Computed values

## S substituting for Co at the Σ9 (221)[11̄0] symmetric tilt grain boundary of fluorite CoSi₂, 0.79 at/nm² of solute
r²SCAN results
remark: not checked against measurements; the solute's site lies off the boundary plane
segregation energy from the same sort of site in bulk CoSi2 (negative if bound) (most stable site): 0.12 eV